Relaxed structures from a DFT study of C on Si's site near the interface of Al2O3 on 4H-SiC(0001)

They can include metastable forms and reference structures, such as a clean host or a free molecule. Learned potentials proposed many of the starting structures, and made any amorphous part.

A periodic cell (Al50C76H4O81Si74), relaxed in HSE06:
285
Lattice="11.0974 0 0 -0.4268 11.0892 0 0.2194 0.2714 24.2736" pbc="T T T"
C 8.178 0.8 0.111
C 10.398 3.164 0.194
C 7.406 3.735 0.186
C 6.431 6.52 0.19
C 0.378 8.342 0.193
C 5.516 9.594 0.184
C 0.032 0.176 0.299
C 5.203 1.515 0.307
C 1.409 5.405 0.292
C 8.584 8.912 0.261
C 2.306 2.549 0.4
C 5.093 5.771 0.429
C 9.503 6.029 0.408
C 2.547 10.652 0.372
Si 6.483 0.266 0.803
Si 8.677 2.541 0.771
Si 5.689 3.262 0.773
Si 1.693 7.185 0.776
Si 6.795 8.325 0.808
Si 0.541 1.952 0.864
Si 7.78 5.433 0.88
Si 3.83 9.345 0.87
Si 0.836 10.015 0.937
Si 8.979 10.702 0.866
Si 3.498 1.234 1.015
Si 2.934 4.416 1.003
Si 10.805 4.829 1.026
Si 9.877 7.758 0.983
C 4.277 5.932 1.493
C 6.467 0.329 2.713
C 8.621 2.557 2.704
C 5.605 3.33 2.706
C 1.768 7.055 2.708
C 6.877 8.463 2.716
C 3.859 9.23 2.731
C 3.479 1.129 2.848
C 0.499 1.856 2.764
C 7.738 5.506 2.768
C 9.87 7.759 2.834
C 0.897 9.988 2.806
C 9.011 10.704 2.757
C 2.632 4.087 2.862
C 10.746 4.799 2.856
C 4.699 6.305 2.873
Si 6.895 2.079 3.335
Si 1.759 0.625 3.423
Si 9.881 1.344 3.38
Si 3.915 2.865 3.436
Si 0.941 3.561 3.439
Si 9.017 4.278 3.405
Si 6.017 5.046 3.396
Si 0.069 6.54 3.425
Si 8.149 7.237 3.398
Si 5.166 8.013 3.39
Si 2.17 8.748 3.415
Si 10.286 9.489 3.426
Si 7.309 10.193 3.369
Si 4.333 10.96 3.389
Si 3.014 5.81 3.475
C 1.76 0.604 5.307
C 9.873 1.341 5.283
C 6.883 2.073 5.252
C 3.91 2.832 5.323
C 0.912 3.551 5.324
C 9.014 4.288 5.297
C 6.025 5.037 5.295
C 0.062 6.523 5.311
C 8.153 7.25 5.292
C 5.171 8.004 5.288
C 2.186 8.731 5.305
C 10.294 9.481 5.307
C 7.308 10.2 5.269
C 4.323 10.943 5.281
C 3.013 5.792 5.354
Si 6.459 0.346 5.894
Si 3.473 1.097 5.915
Si 0.48 1.83 5.928
Si 8.583 2.564 5.906
Si 5.619 3.313 5.918
Si 2.615 4.055 5.945
Si 10.726 4.786 5.925
Si 7.732 5.524 5.918
Si 4.742 6.273 5.923
Si 9.864 7.75 5.916
Si 6.876 8.484 5.917
Si 3.895 9.225 5.927
Si 0.907 9.966 5.926
Si 9.009 10.707 5.91
Si 1.753 7.014 5.961
C 6.449 0.341 7.785
C 3.47 1.087 7.801
C 0.484 1.819 7.812
C 8.575 2.561 7.8
C 5.619 3.31 7.808
C 2.618 4.043 7.83
C 10.722 4.781 7.812
C 7.741 5.528 7.801
C 4.75 6.266 7.813
C 1.755 6.999 7.839
C 9.866 7.747 7.796
C 6.874 8.48 7.802
C 3.89 9.221 7.817
C 0.91 9.95 7.809
C 9.008 10.703 7.796
Si 8.143 0.833 8.427
Si 5.181 1.582 8.417
Si 2.196 2.316 8.442
Si 10.287 3.045 8.419
Si 4.332 4.536 8.439
Si 9.444 6.026 8.437
Si 6.462 6.752 8.445
Si 0.471 8.225 8.448
Si 8.579 8.973 8.428
Si 2.612 10.457 8.445
Si 10.725 11.177 8.425
Si 7.318 3.818 8.451
Si 1.33 5.265 8.46
Si 3.467 7.494 8.452
Si 5.6 9.708 8.45
C 8.123 0.819 10.328
C 5.178 1.587 10.291
C 10.274 3.022 10.296
C 4.334 4.525 10.337
C 9.459 6.035 10.311
C 6.466 6.744 10.326
C 3.458 7.484 10.346
C 0.479 8.205 10.336
C 8.574 8.974 10.305
C 2.61 10.462 10.348
C 10.73 11.156 10.308
C 2.201 2.316 10.353
C 7.328 3.832 10.372
C 1.327 5.24 10.37
C 5.59 9.699 10.358
Si 3.489 1.098 10.945
Si 0.474 1.8 10.888
Si 8.566 2.538 10.888
Si 5.627 3.299 10.919
Si 2.63 4.038 10.943
Si 10.683 4.753 10.938
Si 4.766 6.261 10.938
Si 9.856 7.757 10.944
Si 3.882 9.207 10.945
Si 0.908 9.921 10.944
Si 9.003 10.689 10.891
Si 6.409 0.337 10.97
Si 7.781 5.583 11.023
Si 1.75 6.963 10.954
Si 6.875 8.46 10.986
H 0.486 1.758 12.365
H 4.742 6.236 12.428
O 10.549 4.635 12.518
O 9.089 10.745 12.53
O 6.196 0.413 12.613
O 3.632 1.178 12.626
O 8.47 2.455 12.559
O 5.62 3.194 12.596
O 2.795 4.028 12.628
O 7.961 5.76 12.646
O 1.823 6.92 12.61
O 9.738 7.917 12.597
O 6.908 8.331 12.585
O 3.776 9.303 12.596
O 0.894 9.722 12.587
Al 4.042 2.886 13.544
Al 8.095 7.433 13.53
Al 4.251 10.868 13.477
Al 2.012 8.479 13.642
Al 6.904 2.31 13.718
Al 9.375 4.013 13.66
Al 10.144 9.432 13.659
Al 9.573 1.01 13.768
Al 2.561 5.357 13.961
O 10.342 2.565 14.188
O 10.457 11.078 14.445
O 7.959 1 14.598
O 5.114 1.886 14.635
O 7.735 3.734 14.57
O 8.682 8.904 14.603
O 2.717 10.092 14.599
O 3.927 4.32 14.747
O 2.872 7.015 14.717
O 0.47 8.763 14.722
O 2.022 1.575 14.931
Al 1.075 10.958 14.889
O 1.27 4.47 14.974
O 9.771 5.159 15.033
Al 0.726 2.716 15.107
O 7.658 6.799 15.228
O 5.123 10.467 15.152
Al 7.99 5.109 15.681
Al 6.678 11.159 15.772
Al 0.129 5.416 15.972
Al 3.793 9.557 16.055
Al 4.719 1.266 16.249
Al 8.151 8.364 16.204
Al 4.419 4.287 16.436
Al 2.812 7.092 16.476
Al 0.354 8.569 16.516
O 0.924 6.843 16.564
O 0.597 10.563 16.646
O 11.023 2.31 16.712
O 6.194 4.314 16.772
O 4.511 7.978 16.815
O 2.262 8.789 16.804
O 6.389 1.333 16.898
O 7.338 9.984 16.895
O 9.714 8.473 17.126
O 3.467 11.004 17.089
O 4.019 2.658 17.157
O 3.237 5.461 17.25
O 8.886 5.018 17.295
Al 0.293 0.828 17.593
O 0.343 4.665 17.642
Al 6.852 2.903 17.684
O 7.28 7.42 17.691
Al 10.055 3.511 17.779
Al 1.926 10.217 17.944
O 8.537 2.578 18.084
Al 5.623 7.773 18.175
Al 8.613 6.426 18.329
Al 1.89 5.091 18.413
O 1.88 0.868 18.49
Al 3.257 1.97 18.604
O 9.666 11.195 18.559
O 0.559 9.077 18.749
Al 7.089 10.312 18.671
Al 9.863 9.07 18.943
O 5.561 9.426 18.96
O 2.348 3.447 19.172
O 10.612 2.628 19.309
O 6.129 3.414 19.344
O 2.858 9.463 19.316
Al 9.166 1.433 19.418
O 9.78 7.229 19.367
O 7.352 0.806 19.55
O 4.58 1.013 19.521
O 5.284 6.497 19.521
O 1.78 6.434 19.606
O 8.17 9.316 19.588
O 8.087 5.502 19.731
Al 4.267 10.322 19.758
Al 6.432 5.094 19.911
Al 1.618 8.334 20.035
Al 0.989 2.886 20.189
Al 5.952 1.975 20.421
Al 9.416 6.349 20.899
O 10.131 9.669 20.999
O 1.498 1.414 21.106
Al 4.311 6.785 21.054
O 9.617 1.085 21.2
O 0.721 4.299 21.175
O 3.493 5.258 21.442
Al 1.649 5.937 21.429
Al 8.437 9.207 21.391
O 2.822 7.663 21.456
O 4.299 10.015 21.524
Al 10.772 11.309 21.496
O 4.456 2.401 21.565
O -0.022 7.039 21.617
O 8.171 7.425 21.64
O 1.293 9.463 21.56
O 6.48 5.123 21.721
O 7.248 2.343 21.759
O 7.146 10.357 21.931
O 9.292 4.789 21.991
O 5.497 7.774 21.978
Al 2.972 1.447 22.173
Al 8.258 0.93 22.379
Al 2.819 9.27 22.429
Al 4.061 3.952 22.502
Al 7.704 3.972 22.486
Al 6.822 6.739 22.531
Al -0.108 8.69 22.506
Al 5.69 9.536 22.515
Al 10.901 4.337 22.722
O 9.234 9.14 23.132
O 0.312 0.277 23.167
O 2.691 2.871 23.183
O 1.277 5.414 23.18
O 2.741 11.017 23.15
H 5.37 1.765 23.489
H 9.755 6.366 23.593
C 4.782 4.685 24.132
O 3.245 8.387 24.189

A periodic cell (Al50C76H4O81Si74, charge -1, net moment 1 μB), relaxed in HSE06:
285
Lattice="11.0974 0 0 -0.4268 11.0892 0 0.2194 0.2714 24.2736" pbc="T T T"
C 5.576 9.65 0.141
C 8.169 0.794 0.153
C 10.322 3.1 0.245
C 7.314 3.743 0.242
C 4.325 4.678 0.197
C 6.216 6.605 0.215
C 0.482 8.155 0.221
C 2.639 10.461 0.211
C 0.012 0.138 0.267
C 5.171 1.592 0.328
C 4.673 6.229 0.341
C 8.662 8.885 0.251
C 2.274 2.394 0.368
C 1.252 5.234 0.385
C 9.378 5.996 0.438
C 3.669 7.218 0.461
Si 6.472 0.297 0.796
Si 8.607 2.518 0.812
Si 6.821 8.376 0.765
Si 3.961 9.096 0.83
Si 0.876 9.908 0.766
Si 0.479 1.874 0.884
Si 5.601 3.362 0.862
Si 7.622 5.462 0.897
Si 1.792 6.958 0.86
Si 8.981 10.676 0.889
Si 3.507 1.074 0.975
Si 2.662 4.133 1.005
Si 9.921 7.688 0.992
Si 10.659 4.758 1.064
C 6.451 0.302 2.723
C 8.591 2.528 2.742
C 6.881 8.442 2.702
C 3.875 9.201 2.738
C 0.903 9.949 2.713
C 3.465 1.075 2.823
C 0.491 1.824 2.782
C 5.591 3.292 2.77
C 7.705 5.483 2.795
C 1.746 6.973 2.784
C 9.868 7.714 2.848
C 9.003 10.668 2.778
C 2.614 4.052 2.858
C 10.701 4.757 2.896
C 4.736 6.238 3.037
Si 1.748 0.567 3.399
Si 9.865 1.31 3.395
Si 6.878 2.034 3.365
Si 3.901 2.806 3.44
Si 8.981 4.247 3.434
Si 6.025 4.991 3.447
Si 8.141 7.214 3.405
Si 5.173 7.984 3.392
Si 2.172 8.706 3.381
Si 10.298 9.452 3.401
Si 7.298 10.166 3.374
Si 4.324 10.912 3.391
Si 0.903 3.528 3.46
Si 3.015 5.771 3.472
Si 0.051 6.493 3.461
C 1.752 0.561 5.298
C 9.865 1.309 5.298
C 6.873 2.033 5.28
C 3.893 2.788 5.328
C 0.905 3.518 5.341
C 8.998 4.255 5.325
C 6.025 4.993 5.34
C 0.048 6.483 5.342
C 8.145 7.22 5.305
C 5.17 7.978 5.307
C 2.179 8.699 5.294
C 10.298 9.448 5.299
C 7.301 10.168 5.281
C 4.315 10.912 5.291
C 3.019 5.747 5.36
Si 6.449 0.308 5.912
Si 3.461 1.054 5.922
Si 0.475 1.789 5.935
Si 8.572 2.528 5.928
Si 5.607 3.269 5.939
Si 10.713 4.751 5.947
Si 7.728 5.495 5.944
Si 4.743 6.242 5.935
Si 9.858 7.721 5.927
Si 6.873 8.455 5.933
Si 3.885 9.195 5.93
Si 0.905 9.927 5.928
Si 9.008 10.671 5.914
Si 2.609 4.016 5.958
Si 1.749 6.98 5.959
C 6.442 0.303 7.803
C 3.462 1.052 7.811
C 0.481 1.784 7.823
C 8.57 2.526 7.82
C 5.61 3.273 7.824
C 2.614 4.009 7.841
C 10.716 4.746 7.832
C 7.738 5.499 7.823
C 4.746 6.237 7.828
C 1.753 6.966 7.843
C 9.861 7.719 7.809
C 6.871 8.448 7.82
C 3.882 9.189 7.827
C 0.907 9.916 7.817
C 9.005 10.668 7.806
Si 8.138 0.796 8.444
Si 5.174 1.544 8.433
Si 10.283 3.01 8.439
Si 8.576 8.942 8.447
Si 10.721 11.141 8.439
Si 2.192 2.282 8.455
Si 7.314 3.786 8.465
Si 4.328 4.506 8.45
Si 1.326 5.234 8.47
Si 9.441 5.999 8.455
Si 6.457 6.722 8.465
Si 3.462 7.463 8.465
Si 0.469 8.193 8.46
Si 5.593 9.671 8.467
Si 2.606 10.424 8.461
C 8.116 0.785 10.344
C 5.176 1.555 10.306
C 10.271 2.991 10.318
C 4.331 4.495 10.344
C 9.458 6.01 10.326
C 6.463 6.714 10.346
C 8.572 8.944 10.325
C 10.728 11.122 10.325
C 2.199 2.285 10.364
C 7.327 3.805 10.379
C 1.324 5.211 10.377
C 3.453 7.454 10.361
C 0.478 8.176 10.351
C 5.583 9.661 10.374
C 2.607 10.433 10.369
Si 0.473 1.768 10.904
Si 8.557 2.507 10.908
Si 5.628 3.271 10.924
Si 8.999 10.66 10.916
Si 6.4 0.297 10.992
Si 3.489 1.072 10.97
Si 2.628 4.009 10.952
Si 10.681 4.729 10.953
Si 7.782 5.555 11.041
Si 4.762 6.229 10.951
Si 1.747 6.931 10.97
Si 9.856 7.731 10.972
Si 6.874 8.428 11.009
Si 3.875 9.176 10.97
Si 0.907 9.888 10.973
H 0.499 1.72 12.379
H 4.734 6.202 12.44
O 10.553 4.645 12.533
O 6.17 0.341 12.623
O 3.636 1.164 12.65
O 8.449 2.433 12.567
O 5.63 3.185 12.595
O 2.793 4.009 12.629
O 1.82 6.885 12.623
O 9.749 7.897 12.623
O 6.914 8.301 12.607
O 3.756 9.272 12.624
O 0.902 9.685 12.617
O 9.085 10.726 12.55
O 7.971 5.735 12.661
Al 4.232 10.843 13.501
Al 4.059 2.9 13.555
Al 8.094 7.408 13.576
Al 9.387 4.046 13.698
Al 2.023 8.454 13.687
Al 10.144 9.402 13.72
Al 9.575 1.008 13.773
Al 6.914 2.344 13.761
Al 2.559 5.368 13.957
O 10.352 2.568 14.153
O 10.449 11.065 14.466
O 7.965 1.01 14.6
O 7.759 3.748 14.582
O 8.698 8.85 14.646
O 5.154 1.954 14.656
O 3.945 4.352 14.723
O 2.849 7.026 14.72
O 2.744 10.094 14.657
O 0.503 8.784 14.798
O 2.008 1.559 14.931
Al 1.068 10.934 14.923
O 1.276 4.478 14.955
Al 0.724 2.72 15.095
O 9.78 5.166 15.085
O 7.638 6.771 15.249
O 5.103 10.578 15.215
Al 7.953 5.097 15.747
Al 6.722 11.18 15.805
Al 0.165 5.442 15.975
Al 3.842 9.566 16.118
Al 4.774 1.254 16.254
Al 8.138 8.327 16.273
Al 4.458 4.286 16.408
Al 2.911 7.111 16.489
O 1.003 6.849 16.605
O 4.598 7.972 16.619
Al 0.379 8.563 16.631
O 10.985 2.322 16.664
O 6.235 4.288 16.738
O 0.61 10.582 16.684
O 6.426 1.347 16.918
O 2.348 8.824 16.941
O 7.42 10 16.869
O 4.029 2.665 17.111
O 3.267 5.436 17.223
O 9.725 8.428 17.18
O 3.532 11.011 17.224
O 8.837 5.009 17.355
Al 0.255 0.876 17.586
O 0.348 4.642 17.593
Al 6.899 2.906 17.706
O 7.208 7.416 17.731
Al 10.051 3.518 17.777
Al 1.894 10.338 17.995
O 8.574 2.542 18.08
Al 5.419 7.726 18.246
O 1.855 0.988 18.439
Al 1.896 5.035 18.367
Al 8.52 6.407 18.418
O 9.671 11.165 18.524
Al 3.269 2.048 18.582
Al 7.15 10.28 18.648
O 0.656 8.934 18.671
O 5.551 9.531 18.769
Al 9.913 8.971 19.043
O 3.728 7.699 19.099
O 2.365 3.472 19.189
O 10.661 2.596 19.269
Al 9.207 1.385 19.419
O 6.23 3.394 19.355
O 9.745 7.17 19.431
O 4.604 1.21 19.526
Al 2.033 8.038 19.5
Al 4.333 10.514 19.523
O 7.378 0.779 19.554
O 1.627 6.253 19.619
O 5.545 6.355 19.601
O 8.157 9.254 19.596
O 2.642 9.986 19.659
O 8.172 5.39 19.843
Al 6.514 5.008 20.035
Al 1.013 2.838 20.201
Al 6.033 2.004 20.459
Al 4.199 7.003 20.73
O 10.162 9.525 20.901
Al 9.386 6.285 20.974
O 9.705 0.989 21.135
O 1.621 1.424 21.136
O 0.708 4.215 21.229
O 2.598 7.942 21.314
O 4.47 10.233 21.303
Al 8.472 9.143 21.389
O 3.44 5.509 21.53
Al 1.54 5.928 21.455
O 4.554 2.647 21.624
Al 2.71 9.745 21.595
Al -0.204 11.168 21.578
O 11.012 6.916 21.721
O 8.117 7.37 21.726
O 7.337 2.303 21.796
O 6.417 5.035 21.858
O 5.411 7.866 21.868
O 1.049 9.909 22.037
O 7.248 10.331 21.973
Al 3.116 1.615 22.142
O 9.276 4.714 22.08
Al 8.418 0.886 22.397
Al 5.686 9.608 22.432
Al 6.649 6.765 22.507
Al -0.026 8.547 22.546
Al 7.707 3.928 22.561
Al 4.081 4.213 22.583
Al 10.88 4.229 22.755
O 2.971 11.138 23.019
O 9.354 9.121 23.128
O 11.002 0.651 23.185
O 2.715 2.958 23.202
O 1.214 5.328 23.243
H 5.38 1.852 23.509
H 9.671 6.306 23.626

A periodic cell (Al50C76H4O81Si74, charge -1, net moment 1 μB), relaxed in HSE06:
285
Lattice="11.0974 0 0 -0.4268 11.0892 0 0.2194 0.2714 24.2736" pbc="T T T"
C 8.172 0.793 0.159
C 0.476 8.164 0.215
C 5.583 9.646 0.156
C 2.633 10.478 0.202
C 0.008 0.141 0.269
C 5.177 1.579 0.333
C 10.325 3.099 0.251
C 7.318 3.743 0.261
C 4.338 4.66 0.329
C 6.245 6.606 0.33
C 8.667 8.888 0.257
C 2.271 2.389 0.373
C 1.265 5.234 0.391
C 9.402 5.993 0.442
C 3.629 7.273 0.545
Si 6.479 0.293 0.803
Si 8.611 2.517 0.819
Si 6.843 8.377 0.79
Si 3.949 9.137 0.834
Si 0.874 9.914 0.761
Si 0.48 1.872 0.883
Si 5.608 3.336 0.892
Si 7.658 5.462 0.921
C 4.737 6.194 0.882
Si 1.765 6.971 0.868
Si 8.983 10.677 0.894
Si 3.508 1.077 0.976
Si 2.661 4.109 1.028
Si 9.926 7.689 0.993
Si 10.673 4.754 1.07
C 4.747 6.214 2.588
C 6.46 0.299 2.728
C 8.6 2.521 2.748
C 6.899 8.447 2.712
C 3.88 9.206 2.736
C 0.907 9.948 2.708
C 3.471 1.067 2.823
C 0.497 1.82 2.783
C 5.605 3.27 2.785
C 7.728 5.476 2.806
C 1.745 6.97 2.783
C 9.879 7.711 2.848
C 9.009 10.665 2.782
C 2.61 4.037 2.871
C 10.708 4.75 2.901
Si 5.175 7.941 3.314
Si 1.754 0.564 3.398
Si 9.873 1.306 3.397
Si 6.891 2.026 3.375
Si 3.908 2.796 3.439
Si 8.991 4.238 3.442
Si 6.014 5.003 3.378
Si 3.057 5.771 3.394
Si 8.155 7.211 3.404
Si 2.175 8.706 3.372
Si 10.304 9.449 3.401
Si 7.304 10.164 3.382
Si 4.336 10.91 3.394
Si 0.906 3.523 3.468
Si 0.057 6.484 3.464
C 5.17 7.943 5.243
C 1.758 0.558 5.297
C 9.872 1.305 5.3
C 6.882 2.03 5.284
C 3.899 2.779 5.322
C 0.909 3.516 5.344
C 9.002 4.248 5.328
C 6.012 5.007 5.284
C 3.055 5.752 5.297
C 0.057 6.476 5.341
C 8.157 7.217 5.299
C 2.183 8.698 5.281
C 10.304 9.444 5.298
C 7.305 10.164 5.283
C 4.324 10.906 5.289
Si 6.456 0.305 5.913
Si 3.468 1.047 5.919
Si 0.482 1.786 5.936
Si 8.58 2.523 5.931
Si 5.611 3.275 5.916
Si 2.622 4.02 5.933
Si 10.717 4.747 5.949
Si 7.725 5.493 5.921
Si 4.75 6.237 5.922
Si 1.767 6.973 5.931
Si 9.867 7.717 5.924
Si 6.872 8.443 5.907
Si 3.895 9.179 5.902
Si 0.911 9.924 5.924
Si 9.013 10.666 5.914
C 6.447 0.301 7.801
C 3.469 1.049 7.806
C 0.486 1.78 7.822
C 8.576 2.522 7.821
C 5.617 3.277 7.807
C 2.621 4.013 7.822
C 10.72 4.742 7.831
C 7.736 5.495 7.806
C 4.751 6.234 7.812
C 1.764 6.958 7.822
C 9.866 7.714 7.804
C 6.87 8.443 7.8
C 3.892 9.18 7.806
C 0.914 9.911 7.812
C 9.01 10.664 7.804
Si 8.143 0.792 8.443
Si 5.18 1.546 8.424
Si 2.199 2.282 8.445
Si 10.288 3.006 8.439
Si 4.333 4.504 8.438
Si 9.442 5.994 8.446
Si 0.476 8.186 8.448
Si 8.578 8.938 8.437
Si 10.728 11.136 8.437
Si 7.319 3.784 8.457
Si 1.332 5.232 8.46
Si 6.461 6.718 8.453
Si 3.468 7.459 8.452
Si 5.597 9.667 8.457
Si 2.615 10.418 8.45
C 8.12 0.783 10.342
C 5.181 1.556 10.299
C 10.275 2.988 10.319
C 4.335 4.494 10.333
C 9.459 6.007 10.319
C 6.466 6.712 10.335
C 0.483 8.17 10.342
C 8.573 8.941 10.316
C 10.733 11.118 10.323
C 2.205 2.285 10.355
C 7.33 3.803 10.373
C 1.328 5.209 10.369
C 3.457 7.452 10.35
C 5.586 9.657 10.364
C 2.613 10.43 10.36
Si 0.48 1.765 10.901
Si 8.56 2.505 10.907
Si 5.632 3.271 10.918
Si 2.632 4.008 10.946
Si 10.684 4.727 10.95
Si 4.766 6.228 10.94
Si 9.002 10.656 10.912
Si 6.402 0.293 10.986
Si 3.494 1.071 10.963
Si 7.784 5.554 11.036
Si 1.752 6.928 10.964
Si 9.858 7.728 10.965
Si 6.877 8.426 11.002
Si 3.879 9.173 10.964
Si 0.912 9.882 10.966
H 0.511 1.718 12.376
H 4.739 6.201 12.429
O 10.552 4.65 12.531
O 9.084 10.724 12.547
O 6.166 0.333 12.617
O 3.638 1.165 12.644
O 8.447 2.432 12.566
O 5.632 3.187 12.59
O 2.797 4.011 12.624
O 1.826 6.883 12.618
O 9.749 7.898 12.617
O 6.915 8.298 12.6
O 3.757 9.269 12.618
O 0.906 9.677 12.609
O 7.971 5.736 12.656
Al 4.23 10.84 13.497
Al 4.062 2.906 13.551
Al 8.092 7.407 13.575
Al 9.388 4.051 13.7
Al 2.022 8.456 13.685
Al 10.141 9.403 13.718
Al 9.571 1.01 13.771
Al 6.914 2.352 13.765
Al 2.555 5.372 13.955
O 10.35 2.57 14.15
O 10.446 11.067 14.463
O 7.96 1.012 14.601
O 7.759 3.754 14.583
O 8.698 8.846 14.647
O 5.155 1.965 14.657
O 3.942 4.358 14.723
O 2.842 7.03 14.722
O 2.741 10.094 14.655
O 0.5 8.792 14.8
O 2.003 1.558 14.937
Al 1.062 10.933 14.93
O 1.273 4.48 14.955
Al 0.72 2.721 15.098
O 9.778 5.166 15.094
O 5.098 10.587 15.218
O 7.634 6.771 15.251
Al 7.949 5.099 15.755
Al 6.717 11.188 15.812
Al 0.165 5.445 15.98
Al 3.835 9.575 16.124
Al 4.77 1.263 16.255
Al 8.133 8.328 16.279
Al 4.453 4.293 16.41
Al 2.903 7.12 16.491
O 0.997 6.856 16.608
O 4.588 7.981 16.63
Al 0.372 8.57 16.637
O 10.976 2.327 16.668
O 6.23 4.293 16.741
O 0.599 10.586 16.692
O 6.42 1.356 16.924
O 2.339 8.833 16.947
O 7.414 10.004 16.874
O 4.024 2.672 17.116
O 3.262 5.444 17.227
O 9.719 8.43 17.191
O 3.523 11.022 17.226
O 8.829 5.017 17.368
Al 0.244 0.882 17.594
O 0.346 4.647 17.598
Al 6.89 2.915 17.722
O 7.195 7.417 17.739
Al 10.046 3.525 17.784
Al 1.888 10.345 18.002
O 8.567 2.553 18.09
Al 5.407 7.737 18.261
O 1.846 0.995 18.445
Al 1.893 5.042 18.375
Al 8.496 6.405 18.438
O 9.657 11.172 18.53
Al 3.262 2.054 18.588
O 0.648 8.936 18.684
Al 7.148 10.287 18.657
O 5.544 9.543 18.775
O 3.721 7.713 19.117
Al 9.903 8.966 19.057
O 2.361 3.481 19.195
O 10.658 2.601 19.273
Al 9.197 1.393 19.426
O 6.218 3.41 19.37
O 4.593 1.222 19.545
O 9.718 7.171 19.456
Al 2.025 8.045 19.514
Al 4.331 10.525 19.538
O 7.372 0.788 19.56
O 1.626 6.257 19.633
O 5.534 6.376 19.633
O 8.145 9.253 19.609
O 2.637 10.002 19.666
O 8.145 5.394 19.868
Al 6.487 5.021 20.072
Al 1.007 2.849 20.209
Al 6.021 2.024 20.479
Al 4.187 7.021 20.758
O 10.149 9.52 20.913
Al 9.352 6.29 21.004
O 9.701 0.995 21.139
O 1.623 1.445 21.15
O 0.694 4.223 21.236
O 2.582 7.961 21.326
O 4.469 10.229 21.313
Al 8.455 9.132 21.406
Al 1.529 5.928 21.469
O 4.57 2.679 21.646
O 3.438 5.531 21.569
Al 2.701 9.767 21.598
Al -0.212 11.178 21.584
O 10.995 6.917 21.732
O 7.336 2.307 21.807
O 8.069 7.362 21.776
O 6.377 5.031 21.903
O 5.37 7.859 21.943
O 1.039 9.925 22.039
O 7.24 10.332 21.982
Al 3.123 1.656 22.148
O 9.26 4.716 22.095
Al 8.416 0.886 22.404
Al -0.035 8.556 22.54
Al 5.68 9.611 22.452
Al 7.696 3.927 22.583
Al 4.131 4.271 22.641
Al 6.6 6.76 22.609
Al 10.869 4.235 22.763
O 2.963 11.164 23.014
O 9.35 9.124 23.134
O 10.99 0.657 23.189
O 2.739 2.994 23.22
O 1.204 5.332 23.253
H 5.389 1.848 23.514
H 9.689 6.303 23.631
